Computed values

gaseous SiH3(NSi2H6) (name: trisilylamine (TSA)) was studied in ωB97M-V//ωB97X-D3(BJ) (remark: not checked against measurements; the ion is at best metastable), where its adiabatic electron affinity E$_{ea}$ equals -0.73 eV and its first VDE of the corresponding monoanion equals 1.01 eV.
Within PBE0-D3(BJ)//ωB97X-D3(BJ), gaseous WHF3 (name: trifluorohydridotungsten) (remark: not checked against measurements; a ground state's spin is unsure) is found to have an adiabatic electron affinity E$_{ea}$ of 1.27 eV and a first VDE of the corresponding monoanion of 2.38 eV.
gaseous Me2S2 (name: dimethyl disulfide) was studied in PBE0-D3(BJ)//ωB97X-D3(BJ) (remark: this method's mean absolute error is over its lab check's limit), where its adiabatic electron affinity E$_{ea}$ equals 0.13 eV.
Within ωB97M-V//ωB97X-D3(BJ), gaseous SF5CF2 (remark: not checked against measurements) is found to have an adiabatic EA (anion relaxes to weakly associated fragments) of 3.16 eV.
gaseous AlH3(PMe3) (name: trihydrido(trimethylphosphine)aluminium) was studied in PBE0-D3(BJ)//ωB97X-D3(BJ) (remark: not checked against measurements; the ion is at best metastable; a dipole-bound anion wouldn't show in this basis), where its adiabatic EA (anion relaxes to weakly associated fragments) equals -0.48 eV.
Within ωB97M-V//ωB97X-D3(BJ), gaseous C7H7O (SMILES COc1cc[c]cc1) (remark: not checked against measurements) is found to have an adiabatic electron affinity E$_{ea}$ of 1.12 eV.
Within r²SCAN-D4//ωB97X-D3(BJ), gaseous SiEtCl (name: chloro(ethyl)silicon) (remark: this method's mean absolute error is over its lab check's limit) is found to have an adiabatic electron affinity E$_{ea}$ of 1.08 eV.
Within B2GP-PLYP-D3(BJ)//ωB97X-D3(BJ), gaseous Nb(SH) (name: (sulfanyl)niobium) (remark: not checked against measurements; a ground state's spin is unsure; spin-contaminated) is found to have an adiabatic electron affinity E$_{ea}$ of 0.84 eV and a first VDE of the corresponding monoanion of 0.86 eV.